First-principles data

Task: estimate the DFT-LDA result for a 2D sheet of InSe (remark: doubtful: it includes the strain energy of another functional's geometry).
Answer: formation energy from the elements -0.41 eV per atom

Experiment gives unstrained In0.8Ga0.2P (alloy, F-43m) a band gap of 1.54 eV (single crystal, 300 K, direct, absorption).
Q: What does DFT-LDA give for ordered In<sub>0.8</sub>Ga<sub>0.2</sub>P [Cm] (-1.5% biaxial strain in the (010) plane)?
A: The calculated VBM–CBM gap is 0.79 eV.

Task: estimate the GGA-PBEsol result for Al<sub>2</sub>Ti<sub>4</sub>CN [P-3m1].
Answer: DOS near E<sub>F</sub> (about ±0.2 eV) 0.441 states/eV per atom

Q: What does PET-OMat-S (machine-learned potential) give for orthorhombic PtSi [Pnma] (-2.4% biaxial strain in the (001) plane)?
A: The strain energy is 16.49 meV per atom and the average in-plane normal stress (+ tensile, − compressive) is -7.057 GPa.

Q: What does GGA-PBEsol give for tetragonal RuSrO<sub>3</sub> [I4/mcm] (+1% biaxial strain in the (001) plane, other dimensions held)?
A: The nearest-neighbor distance averaged over all atoms is 2.095 Å, the shortest center-to-vertex distance in the O coordination polyhedron is 1.976 Å and the longest O–neighbour distance in the first coordination sphere is 1.989 Å.

Task: estimate the GGA-PBE result for ordered Mg<sub>0.4</sub>Cd<sub>0.2</sub>Zn<sub>0.4</sub>O [R3m] (+2.25% biaxial strain in the (10-10) plane, other dimensions held).
Answer: nearest-neighbor distance averaged over all atoms 2.039 Å, shortest center-to-vertex distance in the Cd coordination polyhedron 2.199 Å and longest Cd–neighbour distance in the first coordination sphere 2.280 Å

Q: What does HSE06+D3(BJ) give for In<sub>2</sub>O [Pn-3m]?
A: The calculated VBM–CBM gap is 0.00 eV.

Task: estimate the GFN1-xTB (tight binding) result for In<sub>6</sub>NP<sub>5</sub> [C222].
Answer: VRH shear modulus G 25.43 GPa, Hill-averaged Young's modulus 67.67 GPa, VRH Poisson's ratio 0.331, calculated Vickers hardness (empirical relation) 3.839 GPa, longitudinal wave velocity of the polycrystalline aggregate 4.594 km/s and isotropic aggregate V<sub>S</sub> 2.311 km/s